According to r2SCAN, the Mn-Zn compound MnZn6 (R-3m) has an average QTAIM atomic volume of Mn of 12.6 Å^3 and an average QTAIM atomic volume of Zn of 15.2 Å^3.

According to r2SCAN, Ca10Al6Ge9 (calcium aluminum germanide) (R-3m) has a slope of Eg versus pressure of -1.9 meV/GPa, a calculated band-gap deformation potential dE_g/d ln V of 0.10 eV, a calculated derivative of the smallest direct gap with respect to ln V of -0.66 eV and a bulk modulus B of 52.6 GPa.

According to r2SCAN, the La-Pt-Cu compound La4Pt2Cu5 (P2/m) has a volume per atom of 22.4 Å3/atom.

At the r²SCAN+rVV10 level, C14H10Br2HgN4S2 (C2/c) shows a convex hull distance ΔE_hull of 319 meV/atom, an atomisation energy per atom of 4.81 eV/atom, a mass density of 2.53 g/cc and a formation energy with SOC of 0.050 eV/atom.

According to r²SCAN+U+rVV10, Ni-struvite (NH4NiPO4·6H2O) has a b-axis electron effective mass of 48 m₀.

At the r2SCAN level, the Mn-Cu-Au-Zn compound MnCuAuZn (F-43m) shows an imaginary part of the interband dielectric function at 3 eV of 7.6 and an imaginary part of the interband dielectric function at 5 eV of 7.0.

At the r²SCAN+U shifted to the HSE06 gap level, RbVOF3 (Pbam) shows an absorption threshold for vertical transitions at α = 1 μm⁻¹ of 4.38 eV, a calculated energy difference ΔE (absorption onset minus band gap) of 0.00 eV, an absorption threshold for vertical transitions at α = 10 μm⁻¹ of 5.77 eV, a linear absorption coefficient (direct transitions, 589 nm) of 0.00 per μm and an ideal solar cell efficiency η (thickness L = 0.5 μm, direct absorption) of 0.0 %.

At the r²SCAN+U+rVV10 level, Ti6CBr12 (P-1) shows a Bader partial charge averaged over Ti sites of 1.64 e, a Bader partial charge averaged over C sites of -2.19 e and a Bader partial charge averaged over Br sites of -0.64 e.

According to r2SCAN, the Sr-Ir-Cu-Ga compound Sr2IrCu3Ga4 (P-4m2) has a K0 of 76 GPa.

According to r2SCAN, Cu4ZnGe (Cmcm) has a calculated energy band gap of 0.00 eV.

According to r2SCAN, V2NiSi2 (vanadium nickel silicide) (C2/m) has a distance between the nearest nickel and silicon atoms of 2.16 Å and a distance between the nearest vanadium and silicon atoms of 2.47 Å.

At the r2SCAN level, BiTaO4 (bismuth tantalum oxide) (Cm) shows a K0 of 100 GPa.

At the r2SCAN level, Ba2InGa4Sn3 (P-4m2) shows a density of electronic states at εF of 0.28 per eV per atom.

At the r2SCAN level, Li2ZnHfO4 (lithium zinc hafnium oxide) (I-4m2) shows an atomization energy per atom with SOC of 5.37 eV/atom.

According to r2SCAN, the Ca-In-Al compound Ca4InAl (C2/c) has a ρλ along the worst axis of 303 ×10⁻¹⁶ Ω m².

At the r2SCAN level, NbGe (niobium germanide) (P2_13) shows an unscreened free-carrier plasma energy ħω_p of 3.93 eV, an energy of the lowest-lying plasmon of 19.69 eV, a solar-weighted absorptance of an optically thick sample of 47 %, a T_lum (film thickness 10 nm) of 24 % and an absorptive part ε2 of the interband dielectric function averaged from 800 to 2500 nm of 31.